Within LAK on r2SCAN geometries, a Zn atom (bonded to 4 O; 3.62 Å from the defect) at interstitial H (charge +1; as a hydroxyl; nearest metals Zn at 2.5 Å, Zn at 2.5 Å, Zn at 2.6 Å, Zn at 2.6 Å and Zn at 2.6 Å) in amorphous indium zinc oxide with an atomic In:Zn ratio of 1:3 (remark: such values missed their lab check; a learned potential made the glass; includes a lasting rearrangement of the glass) is found to have a quadrupole coupling C_Q of ⁶⁷Zn of -11.3 MHz. Within r²SCAN, an O atom (bonded to 4 In; 2.82 Å from the defect) at an O vacancy holding one H (charge +1; as H on metal; the missing O was bonded to 2 In and 1 Ga; nearest metals Ga at 2.0 Å, In at 2.4 Å, In at 2.7 Å, In at 3.1 Å and In at 3.3 Å) in amorphous In-Ga-Zn oxide (In:Ga:Zn = 10:1:1) (remark: such values missed their lab check; a learned potential made the glass) is found to have a quadrupole coupling C_Q of ¹⁷O of -2.74 MHz and a field-gradient asymmetry η of 0.18.